Simulation summary

the aqueous cleavage of the Al-O bond of AlF2(H2O)-OAl(OH)2(H2O) (a cluster model of Al2O3) by F⁻, 3 further explicit waters, etchant at 1 mol/L, a path on which the metal first binds the new group; PBE0-D3(BJ)/SMD//B3LYP-D4 (remark: this method missed its lab check; includes the metal's uptake of water; the metal may hold too few waters; forms with a further bridge, which can be much lower, were left out); Gibbs energy of the reactant complex relative to the separated reactants (25 °C) -18.0 kJ/mol
the aqueous cleavage of the Al-N bond of AlCl2(H2O)-NHAl(OH)2(H2O) (a cluster model of AlN) by HF with H3O⁺, 3 further explicit waters, etchant at 1 mol/L, its parts already together, a path on which the metal first binds the new group; LC-ωPBE-D3(BJ)/SMD//B3LYP-D4 (remark: this method missed its lab check; includes the metal's uptake of water; the metal may hold too few waters; forms with a further bridge, which can be much lower, were left out); Gibbs energy of the reactant complex relative to the separated reactants (25 °C) -60.7 kJ/mol; Gibbs energy of the first transition state relative to the separated reactants (Al-F forms, 25 °C) -38.7 kJ/mol; Gibbs energy of the intermediate relative to the separated reactants (with the bond whole and a new group other than water on the metal, 25 °C) -80.8 kJ/mol; Gibbs energy of the second transition state relative to the separated reactants (Al-N breaks, 25 °C) -19.5 kJ/mol; Gibbs energy of the product complex relative to the separated reactants (25 °C) -128.7 kJ/mol
breaking of the germanium–oxygen bond of Ge(OH)₃-OSiH₃, a cluster mimicking the oxide formed from SiGe, by the F⁻ ion in water, with 2 extra explicit water molecules and 1 M etchant, via an associative route; LC-ωPBE-D3(BJ)/SMD//B3LYP-D4 (remark: this method missed its lab check); Gibbs energy of the reactant complex relative to the separated reactants (25 °C) 7.5 kJ/mol; Gibbs energy of the first transition state relative to the separated reactants (Ge-F forms, 25 °C) 18.6 kJ/mol; Gibbs energy of the intermediate relative to the separated reactants (adduct, 25 °C) -2.2 kJ/mol; Gibbs energy of the second transition state relative to the separated reactants (Ge-O breaks, 25 °C) 53.6 kJ/mol; Gibbs energy of the product complex relative to the separated reactants (25 °C) 10.5 kJ/mol
Si-H bond scission in SiH₃-H by OH⁻ with N(CH₃)₄⁺ in water, associative route in 1 M pre-associated etchant with 3 extra explicit solvent waters; LC-ωPBE-D3(BJ)/SMD//B3LYP-D4 (remark: this method missed its lab check); Gibbs energy of the reactant complex relative to the separated reactants (25 °C) 20.6 kJ/mol; Gibbs energy of the first transition state relative to the separated reactants (Si-O forms, 25 °C) 49.5 kJ/mol; Gibbs energy of the first intermediate relative to the separated reactants (adduct, 25 °C) 39.1 kJ/mol; Gibbs energy of the second intermediate relative to the separated reactants (with the bond broken and a new group on the center, 25 °C) 40.1 kJ/mol; Gibbs energy of the product complex relative to the separated reactants (25 °C) -56.5 kJ/mol
aqueous cleavage of the Si-N bond of SiCl(OH)2-NHSiH3 (a cluster model of nitride with leftover Cl) by OH⁻ with N(CH3)4⁺, associative route in 1 M pre-associated etchant with 3 extra explicit solvent waters; ωB97M-V/C-PCM//B3LYP-D4 (remark: this method missed its lab check); Gibbs energy of the reactant complex relative to the separated reactants (25 °C) -41.7 kJ/mol; Gibbs energy of the first transition state relative to the separated reactants (Si-O forms and H transfer, 25 °C) 19.7 kJ/mol; Gibbs energy of the first intermediate relative to the separated reactants (adduct, 25 °C) -45.4 kJ/mol; Gibbs energy of the second transition state relative to the separated reactants (H transfer, 25 °C) 29.4 kJ/mol; Gibbs energy of the second intermediate relative to the separated reactants (adduct, 25 °C) -0.6 kJ/mol; Gibbs energy of the third transition state relative to the separated reactants (Si-N breaks, 25 °C) 0.8 kJ/mol
the aqueous cleavage of the Si-N bond of Si(NH2)(OH)2-NH2 (a cluster model of silicon nitride) by HF with H3PO4, 3 further explicit waters, etchant at 1 mol/L, its parts already together, associative path; r2SCAN-D4/SMD//B3LYP-D4 (remark: this method missed its lab check); Gibbs energy of the reactant complex relative to the separated reactants (25 °C) -24.1 kJ/mol; Gibbs energy of the first transition state relative to the separated reactants (Si-O forms, 25 °C) -10.4 kJ/mol; Gibbs energy of the first intermediate relative to the separated reactants (adduct, 25 °C) -83.9 kJ/mol; Gibbs energy of the second transition state relative to the separated reactants (Si-F forms and 2 H transfers, 25 °C) -41.4 kJ/mol; Gibbs energy of the second intermediate relative to the separated reactants (adduct, 25 °C) -105.2 kJ/mol; Gibbs energy of the third transition state relative to the separated reactants (Si-O breaks, 25 °C) -48.7 kJ/mol
aqueous scission of the Si-Si bond in SiHF-Si by HF₂⁻ together with NH₄⁺ on the edge of a 10-atom silicon cage terminated with H, a cluster model of Si (100), associative route in 1 M pre-associated etchant with 3 extra explicit solvent waters; PBE0-D3(BJ)/SMD//B3LYP-D4 (remark: this method missed its lab check); Gibbs energy of the reactant complex relative to the separated reactants (25 °C) 28.0 kJ/mol; Gibbs energy of the first transition state relative to the separated reactants (Si-F forms and H transfer, 25 °C) 37.9 kJ/mol; Gibbs energy of the first intermediate relative to the separated reactants (adduct, 25 °C) 21.6 kJ/mol; Gibbs energy of the second intermediate relative to the separated reactants (with the bond broken and a new group on the center, 25 °C) 67.9 kJ/mol; Gibbs energy of the third transition state relative to the separated reactants (Si-O forms and H transfer, 25 °C) 67.6 kJ/mol; Gibbs energy of the product complex relative to the separated reactants (25 °C) -62.9 kJ/mol
reaction of the F⁻ anion with MoO₂(OH)–OMoO₂OH (model compound for MoO₃) that cleaves the Mo–O linkage in water, 1 M etchant, no further explicit water, pathway beginning with the metal binding the incoming group; r2SCAN-D4/SMD//B3LYP-D4 (remark: this method missed its lab check; includes the metal's uptake of water; the metal may hold too few waters; with so few waters the separated reactants lie too high, so the etchant seems too reactive; forms with a further bridge, which can be much lower, were left out); Gibbs energy of the reactant complex relative to the separated reactants (25 °C) -104.6 kJ/mol; Gibbs energy of the first transition state relative to the separated reactants (Mo-F forms and H transfer, 25 °C) -95.5 kJ/mol; Gibbs energy of the intermediate relative to the separated reactants (with the bond whole and a new group other than water on the metal, 25 °C) -116.6 kJ/mol; Gibbs energy of the product complex relative to the separated reactants (25 °C) -109.7 kJ/mol